MACE-MPA-0 (machine-learned potential) run on Mg₄PbP₂As₂ (P4/mmm, no. 123) finished: formation enthalpy = -0.2 eV per atom